Relaxed structures from a DFT study of Re on Ta's site at the 1/2⟨111⟩ 71° mixed dislocation in Ta (Im-3m)

They can include metastable forms and reference structures, such as a clean host or a free molecule. Learned potentials proposed many of the starting structures, and made any amorphous part.

The defect in the dipole's cell (ReTa413), relaxed in PBEsol with the first 225 atoms held:
414
Lattice="30.8487 0 -0.4737 1.2608 27.9065 0.4453 0 0 8.5265" pbc="T T T"
Ta 22.343 0.929 -0.163
Ta 18.21 3.347 -0.18
Ta 26.488 3.178 -0.105
Ta 18.468 7.927 -0.065
Ta 30.692 1.021 -0.037
Ta 14.782 10.532 0.032
Ta 14.874 15.332 0.028
Ta 10.999 13.112 0.087
Ta 10.897 8.396 0.165
Ta 19.362 26.751 0.205
Ta 4.018 3.467 0.433
Ta 8.194 5.916 0.442
Ta 27.772 26.525 0.362
Ta 8.321 1.388 0.553
Ta 16.731 1.161 0.71
Ta 12.544 3.618 0.685
Ta 25.116 0.891 0.83
Ta 20.988 3.244 0.791
Ta 16.938 5.655 0.817
Ta 29.246 3.231 0.864
Ta 13.34 8.198 1.018
Ta 13.573 13.009 0.996
Ta 13.613 17.757 0.997
Ta 9.647 20.142 1.04
Ta 5.534 22.376 1.026
Ta 13.698 22.417 1.038
Ta 9.606 24.735 1.019
Ta 5.402 26.893 0.951
Ta 6.077 8.172 1.098
Ta 9.707 10.812 1.052
Ta 9.69 15.467 1.05
Ta 17.883 24.565 1.094
Ta 13.751 26.983 1.077
Ta 22.186 26.617 1.19
Ta 2.677 1.157 1.415
Ta 6.875 3.611 1.431
Ta 30.578 26.621 1.361
Ta 11.108 1.388 1.567
Ta 19.551 1.027 1.691
Ta 15.388 3.482 1.689
Ta 11.217 5.923 1.664
Ta 27.891 0.925 1.821
Ta 23.741 3.183 1.763
Ta 19.676 5.563 1.765
Ta 15.867 8.04 1.885
Ta 8.526 8.387 1.937
Ta 16.119 12.861 1.906
Ta 16.213 17.662 1.913
Ta 4.061 24.584 1.924
Ta 8.203 26.988 1.936
Ta 12.26 10.707 1.957
Ta 8.401 13.1 2.016
Ta 12.291 15.434 1.957
Ta 8.356 17.796 2.011
Ta 12.322 20.127 1.968
Ta 16.417 22.349 1.992
Ta 8.263 22.433 1.974
Ta 12.353 24.729 1.994
Ta 20.705 24.43 2.068
Ta 16.543 26.885 2.065
Ta 24.985 26.524 2.191
Ta 1.184 3.33 2.306
Ta 5.258 5.752 2.266
Ta 5.515 1.293 2.397
Ta 9.711 3.66 2.478
Ta 13.907 1.295 2.568
Ta 22.343 0.929 2.68
Ta 26.488 3.178 2.737
Ta 18.21 3.347 2.662
Ta 14.147 5.773 2.69
Ta 30.692 1.021 2.806
Ta 18.468 7.927 2.778
Ta 2.568 26.757 2.815
Ta 14.782 10.532 2.874
Ta 10.998 13.112 2.929
Ta 14.874 15.332 2.871
Ta 10.988 17.809 2.925
Ta 14.983 20.069 2.899
Ta 10.982 22.448 2.926
Ta 6.848 24.683 2.892
Ta 10.978 27.022 2.926
Ta 10.897 8.396 3.007
Ta 6.974 20.103 2.959
Ta 15.106 24.668 2.965
Ta 19.362 26.751 3.047
Ta 27.772 26.525 3.204
Ta 4.018 3.467 3.275
Ta 8.194 5.916 3.284
Ta 8.321 1.388 3.396
Ta 12.544 3.618 3.527
Ta 16.731 1.161 3.552
Ta 20.988 3.244 3.633
Ta 25.116 0.891 3.672
Ta 29.246 3.231 3.706
Ta 16.938 5.655 3.659
Ta 13.573 13.009 3.838
Ta 13.613 17.757 3.839
Ta 5.402 26.893 3.793
Ta 6.078 8.172 3.94
Ta 13.341 8.199 3.86
Ta 9.707 10.812 3.894
Ta 9.69 15.466 3.893
Ta 9.647 20.142 3.882
Ta 5.534 22.376 3.869
Ta 13.698 22.417 3.88
Ta 17.883 24.565 3.937
Ta 9.606 24.735 3.861
Ta 13.751 26.983 3.919
Ta 22.186 26.617 4.032
Ta 30.578 26.621 4.203
Ta 2.677 1.157 4.257
Ta 6.875 3.611 4.273
Ta 11.108 1.388 4.409
Ta 19.551 1.027 4.533
Ta 15.388 3.482 4.531
Ta 11.216 5.923 4.506
Ta 23.74 3.183 4.605
Ta 19.676 5.563 4.607
Ta 27.891 0.925 4.663
Ta 15.867 8.04 4.727
Ta 16.119 12.861 4.748
Ta 8.527 8.387 4.779
Ta 12.26 10.707 4.799
Ta 12.291 15.434 4.799
Ta 16.213 17.662 4.755
Ta 12.322 20.127 4.81
Ta 16.417 22.349 4.834
Ta 8.263 22.433 4.816
Ta 4.061 24.584 4.767
Ta 12.353 24.729 4.836
Ta 8.203 26.988 4.778
Ta 8.401 13.1 4.858
Ta 8.356 17.796 4.853
Ta 20.705 24.43 4.911
Ta 16.543 26.885 4.907
Ta 24.985 26.524 5.033
Ta 1.184 3.33 5.148
Ta 5.258 5.752 5.108
Ta 5.515 1.293 5.239
Ta 9.711 3.66 5.32
Ta 13.907 1.295 5.41
Ta 22.343 0.929 5.522
Ta 18.21 3.347 5.504
Ta 14.147 5.773 5.532
Ta 30.692 1.021 5.648
Ta 26.488 3.178 5.58
Ta 18.468 7.927 5.62
Ta 14.782 10.532 5.716
Ta 14.874 15.332 5.713
Ta 14.984 20.069 5.741
Ta 6.848 24.683 5.734
Ta 2.568 26.757 5.657
Ta 10.897 8.396 5.849
Ta 10.999 13.113 5.771
Ta 10.988 17.809 5.767
Ta 6.974 20.103 5.801
Ta 10.982 22.448 5.768
Ta 15.106 24.668 5.807
Ta 10.978 27.022 5.768
Ta 19.362 26.751 5.889
Ta 27.772 26.525 6.046
Ta 4.018 3.467 6.117
Ta 8.194 5.916 6.127
Ta 8.321 1.388 6.238
Ta 16.731 1.161 6.394
Ta 12.544 3.618 6.369
Ta 25.116 0.891 6.514
Ta 20.988 3.244 6.476
Ta 29.246 3.231 6.548
Ta 16.938 5.655 6.501
Ta 5.402 26.893 6.635
Ta 13.341 8.198 6.702
Ta 9.707 10.812 6.736
Ta 13.573 13.009 6.68
Ta 9.69 15.467 6.735
Ta 13.613 17.757 6.681
Ta 9.647 20.142 6.724
Ta 5.534 22.376 6.711
Ta 13.698 22.417 6.722
Ta 9.606 24.735 6.703
Ta 6.077 8.172 6.782
Ta 17.883 24.565 6.779
Ta 13.751 26.983 6.761
Ta 22.186 26.617 6.874
Ta 30.578 26.621 7.045
Ta 2.677 1.157 7.099
Ta 6.875 3.611 7.115
Ta 11.108 1.388 7.251
Ta 11.217 5.923 7.347
Ta 19.551 1.027 7.376
Ta 23.741 3.183 7.447
Ta 15.388 3.482 7.373
Ta 19.676 5.563 7.45
Ta 27.891 0.925 7.506
Ta 15.867 8.04 7.57
Ta 8.527 8.387 7.621
Ta 12.26 10.707 7.641
Ta 16.119 12.861 7.591
Ta 12.291 15.434 7.642
Ta 16.213 17.662 7.598
Ta 4.061 24.584 7.609
Ta 8.203 26.988 7.62
Ta 8.401 13.1 7.7
Ta 8.356 17.796 7.695
Ta 12.322 20.127 7.653
Ta 16.417 22.349 7.676
Ta 8.263 22.433 7.659
Ta 12.353 24.729 7.678
Ta 16.543 26.885 7.75
Ta 20.705 24.43 7.752
Ta 24.985 26.524 7.874
Ta 1.184 3.33 7.99
Ta 5.258 5.752 7.95
Ta 5.515 1.293 8.081
Ta 9.712 3.66 8.162
Ta 13.907 1.295 8.252
Ta 14.147 5.772 8.374
Ta 2.568 26.757 8.5
Ta 10.988 17.809 8.61
Ta 6.974 20.103 8.643
Ta 14.983 20.069 8.584
Ta 10.982 22.448 8.611
Ta 6.848 24.683 8.577
Ta 15.106 24.668 8.65
Ta 10.978 27.022 8.611
Ta 30.349 10.203 -0.189
Ta 26.424 12.498 -0.154
Ta 22.397 5.497 -0.124
Ta 30.558 5.541 -0.112
Ta 26.448 7.779 -0.127
Ta 22.485 10.158 -0.084
Ta 22.527 14.902 -0.088
Ta 18.661 12.712 -0.027
Ta 7.151 10.682 0.148
Ta 7.092 15.407 0.147
Ta 19.156 22.256 0.097
Ta 3.539 8.007 0.234
Ta 3.277 12.803 0.209
Ta 23.551 24.292 0.23
Ta 27.901 21.992 0.471
Ta 25.198 19.504 0.742
Ta 25.112 5.467 0.83
Ta 29.118 7.819 0.8
Ta 25.112 10.117 0.824
Ta 29.005 12.5 0.782
Ta 25.083 14.801 0.84
Ta 28.946 17.239 0.774
Ta 21.111 7.844 0.856
Ta 17.313 10.373 0.935
Ta 21.223 12.582 0.884
Ta 17.434 15.198 0.94
Ta 21.314 17.376 0.881
Ta 17.625 19.985 0.978
Ta 1.225 24.444 0.956
Ta 5.828 12.969 1.112
Ta 5.737 17.718 1.105
Ta 21.946 22.139 1.065
Ta 2.081 10.323 1.186
Ta 1.956 15.111 1.175
Ta 1.701 19.902 1.155
Ta 2.458 5.631 1.304
Ta 26.382 24.25 1.278
Ta 30.835 22.159 1.493
Ta 27.735 10.127 1.748
Ta 27.69 14.813 1.699
Ta 31.464 17.413 1.675
Ta 27.83 5.483 1.782
Ta 23.774 7.79 1.786
Ta 19.882 10.251 1.842
Ta 23.806 12.48 1.799
Ta 23.836 17.201 1.798
Ta 27.565 19.522 1.819
Ta 19.973 15.05 1.85
Ta 20.228 19.869 1.87
Ta 4.317 20.024 2.043
Ta 4.624 10.49 2.079
Ta 0.724 12.646 2.147
Ta 4.513 15.276 2.081
Ta 24.879 21.984 2.091
Ta 0.924 7.888 2.191
Ta 29.218 24.3 2.326
Ta 30.254 14.943 2.64
Ta 22.397 5.497 2.718
Ta 30.559 5.539 2.731
Ta 26.447 7.775 2.713
Ta 30.352 10.199 2.658
Ta 26.405 12.457 2.7
Ta 26.39 17.093 2.699
Ta 22.752 19.71 2.736
Ta 30.016 19.735 2.661
Ta 22.481 10.156 2.755
Ta 18.66 12.711 2.815
Ta 22.518 14.901 2.763
Ta 18.78 17.538 2.82
Ta 2.785 22.282 2.928
Ta 19.156 22.256 2.939
Ta 7.151 10.682 2.991
Ta 3.28 12.798 3.05
Ta 7.091 15.407 2.988
Ta 3.157 17.594 3.045
Ta 3.54 8.006 3.076
Ta 23.551 24.292 3.071
Ta 27.9 21.996 3.315
Ta 29.118 7.814 3.644
Ta 28.995 12.519 3.618
Ta 28.937 17.223 3.613
Ta 25.194 19.511 3.588
Ta 25.112 5.465 3.672
Ta 21.11 7.844 3.699
Ta 25.106 10.107 3.669
Ta 21.219 12.578 3.729
Ta 25.101 14.802 3.673
Ta 21.311 17.379 3.725
Ta 17.312 10.373 3.777
Ta 17.433 15.198 3.783
Ta 17.625 19.985 3.82
Ta 1.225 24.444 3.799
Ta 5.74 17.719 3.948
Ta 21.947 22.137 3.908
Ta 2.085 10.32 4.029
Ta 5.829 12.969 3.955
Ta 1.964 15.112 4.017
Ta 1.702 19.906 3.999
Ta 2.457 5.631 4.146
Ta 26.383 24.251 4.121
Ta 30.832 22.155 4.334
Ta 31.462 17.419 4.519
Ta 27.83 5.483 4.626
Ta 23.772 7.785 4.627
Ta 27.738 10.127 4.588
Ta 23.805 12.488 4.642
Ta 27.689 14.818 4.623
Ta 23.834 17.195 4.642
Ta 19.881 10.25 4.685
Ta 19.976 15.049 4.691
Ta 27.567 19.521 4.657
Ta 20.227 19.87 4.713
Ta 4.623 10.491 4.922
Ta 4.515 15.278 4.923
Ta 4.316 20.023 4.886
Ta 24.879 21.986 4.933
Ta 0.922 7.893 5.032
Ta 0.723 12.637 4.991
Ta 29.218 24.299 5.168
Ta 30.344 10.209 5.502
Ta 26.397 12.44 5.537
Ta 30.27 14.944 5.474
Ta 26.379 17.112 5.536
Ta 30.014 19.728 5.508
Ta 22.397 5.497 5.56
Ta 30.558 5.541 5.573
Ta 26.447 7.78 5.558
Ta 22.485 10.159 5.599
Ta 22.526 14.9 5.607
Ta 22.753 19.707 5.579
Ta 18.661 12.712 5.658
Ta 18.782 17.538 5.663
Ta 7.151 10.683 5.833
Ta 7.089 15.406 5.831
Ta 2.785 22.283 5.77
Ta 19.156 22.256 5.781
Ta 3.539 8.005 5.919
Ta 3.275 12.802 5.893
Ta 3.153 17.591 5.89
Ta 23.551 24.292 5.914
Ta 27.902 21.991 6.158
Ta 25.196 19.512 6.432
Ta 25.113 5.467 6.514
Ta 21.111 7.845 6.541
Ta 29.117 7.818 6.484
Ta 25.108 10.111 6.516
Ta 28.975 12.562 6.475
Ta 25.145 14.802 6.529
Ta 28.917 17.187 6.463
Ta 17.313 10.373 6.62
Ta 21.222 12.582 6.569
Ta 17.432 15.199 6.624
Ta 21.314 17.374 6.567
Ta 1.226 24.445 6.64
Ta 17.625 19.985 6.663
Ta 21.947 22.137 6.75
Ta 5.827 12.969 6.797
Ta 5.737 17.719 6.79
Ta 1.7 19.905 6.839
Ta 2.081 10.321 6.869
Ta 1.954 15.112 6.87
Ta 2.457 5.63 6.988
Ta 26.383 24.251 6.963
Ta 30.836 22.158 7.176
Ta 27.736 10.135 7.431
Re 27.686 14.82 7.424
Ta 31.454 17.416 7.36
Ta 27.83 5.484 7.467
Ta 23.774 7.79 7.47
Ta 19.882 10.251 7.526
Ta 23.81 12.484 7.483
Ta 19.976 15.049 7.534
Ta 23.841 17.2 7.484
Ta 27.567 19.512 7.501
Ta 20.228 19.869 7.554
Ta 4.316 20.023 7.728
Ta 4.623 10.491 7.765
Ta 0.72 12.64 7.832
Ta 4.513 15.277 7.766
Ta 24.88 21.985 7.777
Ta 0.922 7.892 7.874
Ta 29.217 24.299 8.01
Ta 30.207 14.937 8.307
Ta 30.013 19.737 8.341
Ta 26.408 17.055 8.372
Ta 22.755 19.711 8.422
Ta 18.782 17.538 8.505
Ta 2.785 22.281 8.613
Ta 3.153 17.589 8.731

The defect in the dipole's cell (ReTa413), relaxed in PBEsol with the first 222 atoms held:
414
Lattice="30.8487 0 -0.4737 1.2608 27.9065 0.4453 0 0 8.5265" pbc="T T T"
Ta 18.21 3.347 -0.18
Ta 26.488 3.178 -0.105
Ta 22.396 5.496 -0.124
Ta 30.56 5.538 -0.113
Ta 26.447 7.771 -0.126
Ta 18.468 7.927 -0.065
Ta 30.692 1.021 -0.037
Ta 14.782 10.532 0.032
Ta 7.152 10.682 0.148
Ta 10.999 13.112 0.087
Ta 7.092 15.407 0.147
Ta 3.541 8.005 0.234
Ta 10.897 8.396 0.165
Ta 4.018 3.467 0.433
Ta 8.194 5.916 0.442
Ta 8.321 1.388 0.553
Ta 16.731 1.161 0.71
Ta 12.544 3.618 0.685
Ta 20.988 3.244 0.791
Ta 25.112 5.465 0.83
Ta 16.938 5.655 0.817
Ta 29.119 7.811 0.797
Ta 29.246 3.231 0.864
Ta 21.11 7.844 0.857
Ta 17.312 10.373 0.935
Ta 13.34 8.198 1.018
Ta 13.573 13.009 0.996
Ta 13.613 17.757 0.997
Ta 9.647 20.142 1.04
Ta 5.534 22.376 1.026
Ta 13.698 22.417 1.038
Ta 9.606 24.735 1.019
Ta 5.402 26.893 0.951
Ta 6.077 8.172 1.098
Ta 9.707 10.812 1.052
Ta 5.829 12.969 1.112
Ta 9.69 15.467 1.05
Ta 5.74 17.719 1.105
Ta 13.751 26.983 1.077
Ta 2.086 10.318 1.183
Ta 2.459 5.63 1.303
Ta 2.677 1.157 1.415
Ta 6.875 3.611 1.431
Ta 11.108 1.388 1.567
Ta 15.388 3.482 1.689
Ta 11.217 5.923 1.664
Ta 23.741 3.183 1.763
Ta 27.831 5.48 1.782
Ta 19.676 5.563 1.765
Ta 23.771 7.785 1.788
Ta 15.867 8.04 1.885
Ta 8.526 8.387 1.937
Ta 8.203 26.988 1.936
Ta 12.26 10.707 1.957
Ta 8.401 13.1 2.016
Ta 12.291 15.434 1.957
Ta 8.356 17.796 2.011
Ta 12.322 20.127 1.968
Ta 8.263 22.433 1.974
Ta 12.353 24.729 1.994
Ta 4.626 10.489 2.079
Ta 16.543 26.885 2.065
Ta 0.925 7.888 2.187
Ta 1.184 3.33 2.306
Ta 5.258 5.752 2.266
Ta 5.515 1.293 2.397
Ta 9.711 3.66 2.478
Ta 13.907 1.295 2.568
Ta 26.488 3.178 2.737
Ta 18.21 3.347 2.662
Ta 22.396 5.496 2.718
Ta 30.56 5.538 2.73
Ta 14.147 5.773 2.69
Ta 26.447 7.771 2.716
Ta 30.692 1.021 2.806
Ta 18.468 7.927 2.778
Ta 14.782 10.532 2.874
Ta 10.998 13.112 2.929
Ta 10.988 17.809 2.925
Ta 10.982 22.448 2.926
Ta 6.848 24.683 2.892
Ta 10.978 27.022 2.926
Ta 10.897 8.396 3.007
Ta 7.152 10.682 2.99
Ta 7.092 15.407 2.989
Ta 6.974 20.103 2.959
Ta 3.541 8.005 3.076
Ta 4.018 3.467 3.275
Ta 8.194 5.916 3.284
Ta 8.321 1.388 3.396
Ta 12.544 3.618 3.527
Ta 16.731 1.161 3.552
Ta 20.988 3.244 3.633
Ta 29.119 7.81 3.639
Ta 29.246 3.231 3.706
Ta 25.112 5.465 3.672
Ta 16.938 5.655 3.659
Ta 21.11 7.844 3.699
Ta 17.312 10.373 3.777
Ta 13.573 13.009 3.838
Ta 13.613 17.757 3.839
Ta 5.402 26.893 3.793
Ta 6.078 8.172 3.94
Ta 13.341 8.199 3.86
Ta 9.707 10.812 3.894
Ta 9.69 15.466 3.893
Ta 5.74 17.719 3.947
Ta 9.647 20.142 3.882
Ta 5.534 22.376 3.869
Ta 13.698 22.417 3.88
Ta 9.606 24.735 3.861
Ta 13.751 26.983 3.919
Ta 2.086 10.318 4.026
Ta 5.829 12.969 3.954
Ta 2.459 5.63 4.145
Ta 2.677 1.157 4.257
Ta 6.875 3.611 4.273
Ta 11.108 1.388 4.409
Ta 15.388 3.482 4.531
Ta 11.216 5.923 4.506
Ta 23.74 3.183 4.605
Ta 27.831 5.48 4.624
Ta 19.676 5.563 4.607
Ta 23.771 7.785 4.63
Ta 15.867 8.04 4.727
Ta 8.527 8.387 4.779
Ta 12.26 10.707 4.799
Ta 12.291 15.434 4.799
Ta 12.322 20.127 4.81
Ta 8.263 22.433 4.816
Ta 12.353 24.729 4.836
Ta 8.203 26.988 4.778
Ta 4.626 10.489 4.921
Ta 8.401 13.1 4.858
Ta 8.356 17.796 4.853
Ta 16.543 26.885 4.907
Ta 0.925 7.888 5.029
Ta 1.184 3.33 5.148
Ta 5.258 5.752 5.108
Ta 5.515 1.293 5.239
Ta 9.711 3.66 5.32
Ta 13.907 1.295 5.41
Ta 18.21 3.347 5.504
Ta 14.147 5.773 5.532
Ta 30.692 1.021 5.648
Ta 26.488 3.178 5.58
Ta 22.396 5.496 5.561
Ta 30.56 5.538 5.572
Ta 26.447 7.771 5.558
Ta 18.468 7.927 5.62
Ta 14.782 10.532 5.716
Ta 6.848 24.683 5.734
Ta 10.897 8.396 5.849
Ta 7.152 10.682 5.833
Ta 10.999 13.113 5.771
Ta 7.092 15.407 5.831
Ta 10.988 17.809 5.767
Ta 6.974 20.103 5.801
Ta 10.982 22.448 5.768
Ta 10.978 27.022 5.768
Ta 3.541 8.005 5.918
Ta 4.018 3.467 6.117
Ta 8.194 5.916 6.127
Ta 8.321 1.388 6.238
Ta 16.731 1.161 6.394
Ta 12.544 3.618 6.369
Ta 20.988 3.244 6.476
Ta 29.246 3.231 6.548
Ta 25.112 5.465 6.514
Ta 16.938 5.655 6.501
Ta 21.11 7.843 6.541
Ta 29.119 7.811 6.482
Ta 17.312 10.373 6.619
Ta 5.402 26.893 6.635
Ta 13.341 8.198 6.702
Ta 9.707 10.812 6.736
Ta 13.573 13.009 6.68
Ta 9.69 15.467 6.735
Ta 13.613 17.757 6.681
Ta 9.647 20.142 6.724
Ta 5.534 22.376 6.711
Ta 13.698 22.417 6.722
Ta 9.606 24.735 6.703
Ta 6.077 8.172 6.782
Ta 5.829 12.969 6.796
Ta 5.74 17.719 6.789
Ta 13.751 26.983 6.761
Ta 2.086 10.318 6.868
Ta 2.459 5.63 6.987
Ta 2.677 1.157 7.099
Ta 6.875 3.611 7.115
Ta 11.108 1.388 7.251
Ta 11.217 5.923 7.347
Ta 23.741 3.183 7.447
Ta 15.388 3.482 7.373
Ta 19.676 5.563 7.45
Ta 27.831 5.48 7.467
Ta 23.771 7.785 7.473
Ta 15.867 8.04 7.57
Ta 8.527 8.387 7.621
Ta 12.26 10.707 7.641
Ta 12.291 15.434 7.642
Ta 8.203 26.988 7.62
Ta 8.401 13.1 7.7
Ta 8.356 17.796 7.695
Ta 12.322 20.127 7.653
Ta 8.263 22.433 7.659
Ta 12.353 24.729 7.678
Ta 16.543 26.885 7.75
Ta 4.626 10.49 7.763
Ta 0.925 7.888 7.871
Ta 1.184 3.33 7.99
Ta 5.258 5.752 7.95
Ta 5.515 1.293 8.081
Ta 9.712 3.66 8.162
Ta 13.907 1.295 8.252
Ta 14.147 5.772 8.374
Ta 10.988 17.809 8.61
Ta 6.974 20.103 8.643
Ta 10.982 22.448 8.611
Ta 6.848 24.683 8.577
Ta 10.978 27.022 8.611
Ta 22.344 0.923 -0.163
Ta 30.351 10.197 -0.19
Ta 30.258 14.95 -0.199
Ta 22.482 10.157 -0.082
Ta 26.402 12.454 -0.136
Ta 22.518 14.905 -0.075
Ta 18.661 12.714 -0.025
Ta 14.875 15.332 0.029
Ta 19.148 22.255 0.096
Ta 3.279 12.801 0.209
Ta 23.562 24.267 0.227
Ta 19.368 26.748 0.204
Ta 27.766 26.517 0.364
Ta 27.953 22.015 0.474
Ta 25.113 0.885 0.831
Ta 25.106 10.106 0.832
Ta 28.999 12.514 0.768
Ta 25.095 14.812 0.83
Ta 28.933 17.248 0.763
Re 25.173 19.431 0.786
Ta 21.22 12.583 0.889
Ta 17.434 15.2 0.941
Ta 21.31 17.39 0.889
Ta 17.622 19.987 0.979
Ta 1.232 24.449 0.955
Ta 1.705 19.911 1.15
Ta 21.936 22.139 1.07
Ta 17.886 24.565 1.094
Ta 1.959 15.117 1.179
Ta 22.195 26.606 1.186
Ta 26.374 24.226 1.28
Ta 30.577 26.621 1.36
Ta 30.846 22.161 1.493
Ta 19.554 1.024 1.69
Ta 27.735 10.121 1.746
Ta 27.69 14.823 1.739
Ta 31.46 17.434 1.675
Ta 27.887 0.923 1.822
Ta 19.88 10.251 1.844
Ta 23.803 12.483 1.802
Ta 23.84 17.23 1.793
Ta 27.5 19.55 1.775
Ta 16.119 12.862 1.906
Ta 19.975 15.052 1.854
Ta 16.214 17.663 1.913
Ta 20.224 19.875 1.874
Ta 4.062 24.585 1.925
Ta 4.32 20.025 2.042
Ta 24.863 21.905 2.039
Ta 16.415 22.35 1.992
Ta 0.726 12.639 2.148
Ta 4.514 15.277 2.082
Ta 20.71 24.427 2.071
Ta 24.984 26.508 2.187
Ta 29.22 24.301 2.323
Ta 30.259 14.954 2.644
Ta 29.995 19.752 2.648
Ta 22.344 0.923 2.679
Ta 30.352 10.197 2.652
Ta 26.402 12.453 2.707
Ta 26.392 17.101 2.706
Ta 22.481 10.157 2.76
Ta 18.66 12.713 2.817
Ta 22.525 14.915 2.761
Ta 18.781 17.541 2.824
Ta 22.741 19.719 2.751
Ta 2.569 26.759 2.815
Ta 14.875 15.332 2.871
Ta 14.983 20.069 2.899
Ta 2.789 22.285 2.926
Ta 19.152 22.257 2.942
Ta 3.155 17.595 3.045
Ta 15.105 24.669 2.965
Ta 19.366 26.749 3.046
Ta 3.279 12.801 3.051
Ta 23.565 24.267 3.068
Ta 27.764 26.516 3.203
Ta 27.938 21.994 3.315
Ta 28.999 12.511 3.611
Ta 28.938 17.247 3.606
Ta 25.173 19.474 3.594
Ta 25.113 0.886 3.672
Ta 25.105 10.105 3.674
Ta 21.219 12.584 3.73
Ta 25.095 14.801 3.675
Ta 21.306 17.386 3.732
Ta 17.434 15.199 3.784
Ta 17.623 19.986 3.822
Ta 1.232 24.451 3.797
Ta 21.947 22.135 3.912
Ta 17.884 24.566 3.936
Ta 1.959 15.116 4.02
Ta 1.697 19.91 3.988
Ta 22.193 26.607 4.028
Ta 26.381 24.235 4.122
Ta 30.575 26.62 4.201
Ta 30.848 22.164 4.334
Ta 19.554 1.025 4.532
Ta 31.462 17.429 4.516
Ta 27.736 10.119 4.588
Ta 23.802 12.48 4.642
Ta 27.691 14.822 4.586
Ta 23.827 17.2 4.649
Ta 27.549 19.538 4.642
Ta 27.888 0.924 4.664
Ta 19.88 10.251 4.685
Ta 16.119 12.862 4.749
Ta 19.972 15.054 4.693
Ta 20.223 19.876 4.723
Ta 16.212 17.662 4.755
Ta 16.415 22.351 4.833
Ta 4.063 24.585 4.767
Ta 4.513 15.278 4.924
Ta 4.316 20.024 4.883
Ta 24.889 21.964 4.925
Ta 20.71 24.427 4.911
Ta 0.727 12.639 4.99
Ta 24.984 26.512 5.029
Ta 29.221 24.301 5.164
Ta 22.344 0.925 5.522
Ta 30.352 10.198 5.494
Ta 26.403 12.452 5.55
Ta 30.26 14.951 5.487
Ta 30.009 19.749 5.489
Ta 22.481 10.156 5.601
Ta 22.517 14.906 5.606
Ta 26.383 17.114 5.553
Ta 22.763 19.715 5.596
Ta 18.661 12.714 5.659
Ta 14.874 15.332 5.713
Ta 18.779 17.54 5.667
Ta 14.984 20.068 5.742
Ta 2.568 26.757 5.657
Ta 2.789 22.284 5.769
Ta 19.152 22.257 5.784
Ta 15.106 24.669 5.807
Ta 3.279 12.8 5.893
Ta 3.156 17.595 5.888
Ta 23.556 24.274 5.912
Ta 19.368 26.749 5.889
Ta 27.768 26.522 6.046
Ta 27.908 22 6.156
Ta 28.938 17.245 6.447
Ta 25.114 0.886 6.515
Ta 25.106 10.105 6.518
Ta 28.999 12.514 6.453
Ta 25.096 14.803 6.515
Ta 25.186 19.488 6.493
Ta 21.22 12.581 6.572
Ta 17.433 15.2 6.626
Ta 21.307 17.391 6.575
Ta 1.23 24.448 6.64
Ta 17.626 19.987 6.665
Ta 1.702 19.909 6.834
Ta 21.947 22.129 6.756
Ta 17.885 24.566 6.778
Ta 1.959 15.117 6.863
Ta 22.195 26.609 6.87
Ta 26.38 24.24 6.963
Ta 30.578 26.622 7.043
Ta 30.841 22.16 7.174
Ta 19.554 1.024 7.375
Ta 27.736 10.121 7.43
Ta 27.685 14.833 7.431
Ta 31.46 17.43 7.36
Ta 27.888 0.923 7.506
Ta 19.88 10.251 7.528
Ta 23.803 12.482 7.486
Ta 19.974 15.056 7.536
Ta 23.818 17.188 7.485
Ta 27.561 19.55 7.487
Ta 16.12 12.862 7.591
Ta 16.214 17.662 7.598
Ta 20.234 19.878 7.564
Ta 4.063 24.585 7.609
Ta 4.318 20.025 7.726
Ta 16.415 22.351 7.676
Ta 0.727 12.638 7.832
Ta 4.513 15.277 7.766
Ta 24.91 21.955 7.78
Ta 20.713 24.424 7.754
Ta 24.984 26.511 7.872
Ta 29.223 24.303 8.008
Ta 30.009 19.746 8.341
Ta 26.371 17.148 8.404
Ta 18.781 17.545 8.506
Ta 22.807 19.721 8.464
Ta 2.568 26.758 8.499
Ta 14.982 20.069 8.583
Ta 2.789 22.285 8.61
Ta 15.106 24.669 8.65
Ta 3.155 17.596 8.729
